DFT results

We ran PBEsol on BeTeO4 (space group I-4) (+3.6% shear strain between [100] and [001]) and found that its minimum optical phonon frequency ω_min at the Γ point (imaginary modes negative) is 150.1 1/cm, its ε_∞ (isotropic average) is 3.130 and its isotropically averaged refractive index n(λ → ∞) is 1.769.
When orthorhombic BPS4 (space group I222) (biaxial ε_∥ = +1.2%, (001) plane) is calculated with rev-vdW-DF2, the minimum optical phonon frequency ω_min at the Γ point (imaginary modes negative) is 84.47 1/cm.
We ran PBEsol on a sheet of SnTe and found that its minimum optical phonon frequency ω_min at the Γ point (imaginary modes negative) is 17.36 1/cm.
When tetragonal ordered Cd0.5Hg0.5Se (space group P-4m2) (biaxial ε_∥ = -1.5%, (001) plane) is calculated with PET-OMat-S (machine-learned potential), the minimum optical phonon frequency ω_min at the Γ point (imaginary modes negative) is 25.35 1/cm.
We ran PET-OMat-S+D3(BJ) (machine-learned potential) on a sheet of WS2 (biaxial strain ε_∥ = +2%) and found that its minimum optical phonon frequency ω_min at the Γ point (imaginary modes negative) is 286.0 1/cm.
We ran MACE-MPA-0 (machine-learned potential) on monoclinic ordered Sn0.5Si0.5O2 (space group P21) and found that its minimum optical phonon frequency ω_min at the Γ point (imaginary modes negative) is 82.41 1/cm.
When monoclinic LuScTa2O8 (space group Cm) is calculated with SevenNet-0 (machine-learned potential), the minimum optical phonon frequency ω_min at the Γ point (imaginary modes negative) is 71.47 1/cm.
We ran PBE on cubic LuYOsCu (space group F-43m) and found that its minimum optical phonon frequency ω_min at the Γ point (imaginary modes negative) is 105.6 1/cm.
We ran LDA on rhombohedral ordered Cd0.5Zn0.5SnO3 (space group R3) and found that its minimum optical phonon frequency ω_min at the Γ point (imaginary modes negative) is 116.1 1/cm.
When CuAu-ordered GaP0.5As0.5 (space group P-4m2) is calculated with PET-OMAD-S (machine-learned potential), the minimum optical phonon frequency ω_min at the Γ point (imaginary modes negative) is 83.12 1/cm.
When monoclinic ZrV3Si4 (space group Pm) is calculated with PET-MAD-S 1.6 (machine-learned potential), the minimum optical phonon frequency ω_min at the Γ point (imaginary modes negative) is 168.5 1/cm.
We ran PET-OMat-S (machine-learned potential) on hcp Ru (space group P63/mmc) (-1% biaxial strain in the (0001) plane) and found that its minimum optical phonon frequency ω_min at the Γ point (imaginary modes negative) is 188.7 1/cm.
When cubic ordered Si0.625Ge0.375 (space group P-43m) is calculated with Tersoff (force field), the minimum optical phonon frequency ω_min at the Γ point (imaginary modes negative) is 178.4 1/cm.
We ran PET-OMat-S (machine-learned potential) on trigonal Fe2PdPt (space group P3m1) and found that its minimum optical phonon frequency ω_min at the Γ point (imaginary modes negative) is -69.26 1/cm.
When Ta2Cr2TiC5 (space group I4/mmm) is calculated with SevenNet-l3i5 (machine-learned potential), the minimum optical phonon frequency ω_min at the Γ point (imaginary modes negative) is 37.01 1/cm.
When trigonal PbZnSSe (space group P3m1) is calculated with PBE, the minimum optical phonon frequency ω_min at the Γ point (imaginary modes negative) is 29.02 1/cm.